Simulation summary

We ran r²SCAN on TaN (P-62m) (ε-phase, shear on the (01-10) plane in the [2-1-10] direction, all other stresses relaxed) and found that its lowest phonon frequency on a small supercell's q-grid at shear strain γ = 24.5% (zone-center acoustic modes omitted, negative for an unstable mode) is 2.58 THz.
We ran DD-RSH-CAM on P replacing Te (P_Te) in Bi3SbTe6 (R-3m) (ordered alloy, Wyckoff position 6c coordinated by 3 Bi atoms at 3.07 Å on average) and found that its nearest-neighbour P–Bi distance, charge state -1 is 2.72 Å and its P dopant offset from the lattice site at q = -1 is 0.21 Å.
We ran LAK on r²SCAN geometries on the 24 Ga atoms in amorphous In-Ga-Zn oxide (In:Ga:Zn = 3:2:1) (defect-free, quenched sample 3) (remark: such values missed their lab check; a learned potential made the glass) and found that its average absolute nuclear quadrupole coupling constant C_Q of ⁷¹Ga across all sites is 16.5 MHz, its mean absolute ⁷¹Ga C_Q of the 14 GaO4 sites is 17.0 MHz and its mean absolute ⁷¹Ga C_Q of the 10 GaO5 sites is 15.7 MHz.
When atomic I adsorbed on Si-terminated NbSi2(10-12) precovered with 7.8 CH3 per nm² (1.53 nm² cell) is calculated with rev-vdW-DF2 (remark: this method missed its lab check on clean surfaces; the surface itself rearranges; may include a further rebuilding of the surface), the adsorption energy ΔE_ads (exothermic negative) is -2.69 eV and the change in E_ads with respect to the pristine surface (positive = less strongly bound) is 0.12 eV.
We ran HSE06 on interstitial O near the a-HfO2/a-In2O3 interface (1.1 Å into the amorphous In2O3 from interface 2, bonded to 2 In + 1 O at charge +2, bonded to 1 Hf + 3 In at charge -2) (remark: one site in one model; includes a wider rearrangement of the stack; the defect moves or rebonds away from this site; not converged with the cell's size; this method missed its lab check) and found that its effective Hubbard correlation energy U of the defect at charge -1 is -1.01 eV.
We ran r²SCAN molecular dynamics on the recoil ejection of AlCl from the surface of initially adsorbate-free Al(111) slab with Cl added at an areal density of 7.3 nm⁻² (kick along the outward normal to the group fragment of 1 Al and 1 Cl as a whole with ligands that it shared with its neighbours, which has 8 Al-Al and 1 Cl-Al bonds to the surface and whose Al lies 5.72 Å below the highest atom, 0.83 nm² cell at 0 K) (remark: this method missed its lab check on differences between elements' cohesive energies; may be off, as the trajectory didn't conserve energy well; it passes close to another atom; the threshold for a recoil of one of its atoms alone could be quite different) and found that its threshold energy for recoil ejection is 3.43 eV and its recoil threshold energy normalised by the frozen-atom removal energy is 1.30.
We ran PBEsol on r²SCAN geometries on Cd in solid solution in MoC (P-6m2) (chemical potentials bounded by the elemental phases or spontaneous vacancy formation, competing compounds not considered) (remark: the same calculation in r2SCAN missed its lab check; this route is in doubt) and found that its Q (V_C mechanism, equilibrium, Mo-rich, from the most stable site) is 7.27 eV and its equilibrium activation energy for diffusion by the C vacancy mechanism, relative to its most stable site (C-rich limit) is 8.62 eV.
We ran r²SCAN+rVV10 on rev-vdW-DF2 geometries on an ordered monolayer of the phosphonic acid C10H6F17O3P (R-PO(OH)2 → RPO3H* + H*, R = 1H,1H,2H,2H-perfluorodecyl, H* on a surface anion) on clean wurtzite ZnO(10-10) (surface density 2.98 molecules per nm², 1 in each cell) (remark: this kind of calculation missed its lab check; such changes were mostly too negative) and found that its work function change upon coating (vacuum level shift, no band bending) is 1.26 eV.
We ran PBEsol ΔSCF on r²SCAN+rVV10 geometries on an F atom (in a molecule with no bond to the surface; bonded to Cl) of intact adsorbed ClF3 on hydroxylated α-Al2O3(0001), with 15.3 bridging OH per nm² (coverage 0.73 per nm²) (remark: its lab check passed, but had no case like this; less sure, as electrons probably drifted into a level that the hole pulls down; a charge-transfer final state, so the main line may lie higher) and found that its F 1s BE (vs. E_vac of the adsorbate-free surface, one-point calibration to experiment) is 689.46 eV.
When the reaction O-WCl4* + N2H4 → O-WCl3(NHNH2)* + HCl (co-reactant's ligand exchange; following O-H* + WCl5 → O-WCl4* + HCl; the grafted W is bonded to one O and one OH of the surface) on hydroxylated (101) surface of α-cristobalite SiO2, 4.9 OH nm⁻², all single silanols (surface cell area 1.63 nm²) is calculated with transition-state theory on RPBE//r²SCAN+rVV10 (remark: r2SCAN+rVV10 missed its lab check on barriers; the saddle may be that of another motion), the log10 of the surface reaction rate constant in s⁻¹, starting from the adsorbed state, at 100 °C is -3.1, the log10 of the surface reaction rate constant in s⁻¹, starting from the adsorbed state, at 200 °C is 0.3, the log10 of the surface reaction rate constant in s⁻¹, starting from the adsorbed state, at 300 °C is 2.5 and the log10 of the surface reaction rate constant in s⁻¹, starting from the adsorbed state, at 400 °C is 4.1.
When a Zr–H defect pair (Zr_Y–H_i) in cubic Y2O3 (Ia-3) (charge 0, on the Y site with 6 O at 2.28 Å, atom: O with 1 Zr at 2.15 Å and 3 Y at 2.30 to 2.39 Å, 2.1 Å from the defect) is calculated with r²SCAN ΔSCF (remark: such values missed their lab check), the O 1s XPS chemical shift relative to the defect-free host is 0.31 eV, the O 1s BE shift due to initial-state effects, relative to the perfect lattice is 0.38 eV and the screening contribution to the O 1s binding-energy shift with respect to the pristine crystal is -0.07 eV.
When interstitial In near the a-Al2O3/a-InGaZn4O7 interface (0.7 Å into the amorphous InGaZn4O7 from interface 2, bonded to 5 O at charge +3, bonded to 5 O at charge +1, Fermi level at the VBM of amorphous InGaZn4O7, against tetragonal In) is calculated with r²SCAN (remark: one site in one model; includes a wider rearrangement of the stack; the defect moves or rebonds away from this site; not converged with the cell's size; not checked against measurements), the formation energy of the defect with charge q = +3 is -4.60 eV.
When Zn-Sn codoped zincblende GaN with 12.5% and 12.5% of the cations replaced, respectively (fully relaxed, single Ga36Zn6Sn6N48 SQS) is calculated with r²SCAN+rVV10 (remark: not checked against measurements), the a-axis lattice constant is 4.555 Å.
When the reaction Ru(acac)2(CO)2* → Ru(acac)2(CO)* + CO* on Al-terminated RuAl(100) (acac: acetylacetonate) is calculated with rev-vdW-DF2 (remark: this method missed its lab check; the barrier may be far too high, as the path may not begin at the reactant's lowest pose), the reaction barrier measured from the adsorbed reactant is 2.31 eV.
We ran DD-r²SCAN on a substitutional Rh atom (Rh_C) in C (Fd-3m) (N↑ − N↓ equivalent to 1 μB at q = 0 and 0 μB at q = -1) (remark: the spin is unsure) and found that its (0/1-) level relative to the valence band maximum is 4.41 eV and its (0/1-) level's depth below the conduction band minimum is 1.18 eV.
We ran ωB97M-V//ωB97X-D3(BJ) on the gas-phase ion-pair formation e⁻ + HfCl3(NMe2) → HfCl3⁻ + NMe2⁺ (rearranged) + e⁻ (remark: not checked against measurements) and found that its 0 K thermochemical threshold energy is 8.63 eV.
When a Hf–H defect pair (Hf_Al–H_i) in AlN (charge -1, C1 symmetry, local vibrational mode: the 2nd highest of 3) is calculated with r²SCAN, the fraction of the mode's kinetic energy localized on the defect's H atom is 0.97 and the angle of the mode eigenvector to the crystallographic c axis at the defect's hydrogen atom is 89 °.
We ran harmonic transition-state theory on optB88-vdW//rev-vdW-DF2 on the reaction Co(acac)2* → Co(acac)* + acac* on Si-terminated CoSi2(111) precovered with 6.1 Co per nm² (1.49 nm² cell, acac: acetylacetonate) (remark: the same calculation in rev-vdW-DF2 missed its lab check on clean surfaces' barriers; the barrier may be too high, as the path starts above the reactants' lowest state; may be too fast, as any rise to the separated fragments isn't counted) and found that its log10 k_fwd (s⁻¹) at 200 °C is 5.1, its log10 k_fwd (s⁻¹) at 300 °C is 6.7, its log10 k_fwd (s⁻¹) at 400 °C is 7.9 and its log10 of the reactive uptake coefficient per gas-surface collision at T = 300 °C is 0.0.
We ran LDA on (Zn + W)-doped rutile TiO2 (16-f.u. cell, Ti sites substituted with 1 Zn and 1 W) (energetically lowest arrangement found, zero-stress geometry, Fmm2, a_rutile ≤ b_rutile (ideal rutile cell)) (remark: not checked against measurements) and found that its a-axis lattice constant is 4.566 Å, its unit cell parameter b is 4.566 Å, its length of lattice vector c is 2.928 Å, its volume per f.u. is 30.51 Å^3 and its maximum angular distortion of the unit cell from 90° is 0.3 °.
When interstitial Mg in amorphous Si4O5N2 (EF = Eg/2 above the VBM) is calculated with r²SCAN (remark: not checked against measurements; a learned potential made the glass; no lower charge was tried), the equilibrium charge state is 0.00 e.
We ran RPBE//rev-vdW-DF2 on the reaction Ir(C2H4)2(acac)* → Ir(C2H4)2* + acac* on Ir(211) precovered with 6.6 CH3 per nm² (1.82 nm² cell, acac: acetylacetonate) (remark: the barrier may be far too high, as the path may not begin at the reactant's lowest pose; DFT didn't follow the whole path; it binds differently on the clean surface) and found that its difference in gas-referenced transition-state energy between the covered and clean surfaces (covered − clean) is 4.72 eV.
When Si_2O≡Si dangling bond near the Si(001)/HfSiO4 interface (0.7 Å into the Si from interface 1, the upper (001) face of Si against HfSiO4, total charge -1, reaction: Si-H + H in a bond of the channel → bare Si + H2) is calculated with HSE06 (remark: one path at one site in one model; the bonds that change differ from those named; this method missed its lab check), the energy of the transition state relative to the neutral dangling bond alone, H2 in the gas and an electron at the conduction edge of Si is 0.50 eV and the energy of the final state relative to the neutral dangling bond alone, H2 in the gas and an electron at the conduction edge of Si is 0.30 eV.
We ran LAK on r²SCAN geometries on hexagonal GaN (P63mc) with Pb substituting for 2.78% of the Ga atoms (1.2×10²¹ cm⁻³) (neutral dopants on a regular lattice, r2SCAN cell of the dopant-free crystal, SOC off) (remark: not checked against measurements) and found that its M_tot per dopant is 1 Bohr magnetons, its Pb magnetic moment is 0.22 Bohr magnetons and its spin moment on the atoms adjacent to Pb is 0.62 Bohr magnetons.
When an ordinary Si-Si bond with an additional fluorine atom close to the interface between SiO2 and Si0.5Ge0.5(001) coherently strained to Si (1.6 Å from interface 1 on the Si0.5Ge0.5 side) is calculated with HSE06 (remark: one site in one model; shallow levels aren't counted; its depth differs with its charge), the equilibrium charge state with EF = E_VBM of Si0.5Ge0.5 is 1 e and the stable charge state at the CBM of Si0.5Ge0.5 is -1 e.
We ran r²SCAN ΔSCF on r²SCAN+rVV10 geometries on an O atom (in Cl3OW; bonded to W, and to Co of the surface) of reacted WOCl4 (split into Cl3OW (on Co) and Cl (on Co)) on bare Co(0001) surface (adsorbed at an areal density of 1.19/nm²) (remark: its lab check passed, but had no case like this; other products may be lower) and found that its O 1s binding energy (referenced to the Fermi level, calibrated to one measured line) is 530.18 eV.
When Y on Sn's site in rutile SnO2 (P42/mnm) (charge 0, spin 1/2, about Cs symmetry, nucleus: Sn with 6 O at 2.06 to 2.08 Å, 3.63 Å from the atom with the most spin) is calculated with DD-PBE0 on HSE06 geometries, the net spin within the atom's Voronoi cell is 0.000 electrons.
When Sc(acac)3 adsorbed on Al/Sc-terminated Al3Sc(111) precovered with 3.4 C2H5 per nm² (2.03 nm² cell, acac: acetylacetonate) is calculated with rev-vdW-DF2 (remark: the layer rearranges into a higher form than its reference, and a lower one may exist), the net QTAIM charge on the adsorbate is -3.23 e, the work function change upon adsorption, ΔΦ is -0.54 eV and the maximum harmonic vibrational wavenumber of the adsorbate is 3116 cm-1.
When a Zn atom (bonded to 5 O; 3.96 Å from the defect) at interstitial H (charge -1; as H on metal; nearest metals Zn at 1.6 Å, Zn at 1.7 Å, In at 3.3 Å, Zn at 3.5 Å and In at 3.6 Å) in In-Zn-O in the amorphous phase (In:Zn at. ratio 1:1) is calculated with LAK on r²SCAN geometries (remark: such values missed their lab check; a learned potential made the glass; usually not the lowest form at this charge; the sign means little, as η is near 1), the nuclear quadrupole coupling constant C_Q of ⁶⁷Zn is -19.0 MHz.
We ran transition-state theory on RPBE//r²SCAN+rVV10 on the etch step H2O2(g) → H2O (near the surface, with no covalent bond to it) + O (on the site's own Si and its neighbour Si), with the surface's Si-Si parted (the first reaction of H2O2 near the Si-Si back bond of (*Si)(*SiH)SiF2; once the site has reacted with 1 HF) on H/Si(110) at a coverage of one H on every top-layer Si atom (1.25 nm² supercell) (remark: r2SCAN+rVV10 missed its lab check on barriers; another bond may react more easily) and found that its log10 of the forward rate per vacant site (s⁻¹) from the gas at a reactant partial pressure of 1 Torr and 25 °C is -6.3, its log10 of the forward rate per vacant site (s⁻¹) from the gas at a reactant partial pressure of 1 Torr and 250 °C is -2.9 and its log10 of the forward rate per vacant site (s⁻¹) from the gas at a reactant partial pressure of 1 Torr and 600 °C is -0.9.
When a C–W defect pair (C_O–W_Hf) in ordered Hf0.5Zr0.5O2 (Pc) (polar orthorhombic phase, Hf and Zr in alternate (001) planes, charge 0, at a 3-fold site of O, C1 symmetry, local vibrational mode: the only one, mainly a stretch of W-C) is calculated with HSE06 at r²SCAN's lattice (remark: its lab check passed, but had no case like this), the vibrational frequency in the harmonic approximation is 1103 cm-1.
When an Al vacancy near the SiO2/Al0.25Ga0.75N interface, polar faces of Al0.25Ga0.75N (5.8 Å into the Al0.25Ga0.75N from interface 1, the metal face, (0001), of Al0.25Ga0.75N against SiO2, site bonded to 4 N) is calculated with TASK (remark: one site in one model; a broken-symmetry spin state; the same calculation in HSE06 missed its lab check), the effective Hubbard correlation energy U of the defect at charge 0 is 0.79 eV.
We ran r²SCAN on a F–vacancy defect pair (F_O–V_Sn) in alpha-SnO (q = -1) (remark: such values missed their lab check, which had only other elements) and found that its Sn 3d core-electron binding energy shift ΔCEBE referenced to defect-free bulk (initial-state model, mean of 2 atoms at a distance of 2.8 Å from the defect centre) is -0.16 eV, its Sn 3d XPS binding energy shift from the pristine host (initial-state approximation, one atom 3.0 Å away from the defect center) is -0.02 eV, its tin 3d initial-state chemical shift in binding energy, referenced to the perfect lattice and averaged over the 2 atoms in the lower-valued of 2 distinct sets lying 3.8 Å from the centre of the defect is -0.46 eV, its initial-state chemical shift of the tin 3d binding energy, referenced to the perfect lattice, for the atom with the higher value of 2 distinct kinds lying 3.8 Å from the centre of the defect is -0.12 eV, its Sn 3d XPS binding energy shift from the pristine host (initial-state approximation, one atom 3.9 Å away from the defect center) is -0.13 eV and its Sn 3d XPS binding energy shift from the pristine host (initial-state approximation, one atom 4.0 Å away from the defect center) is -0.33 eV.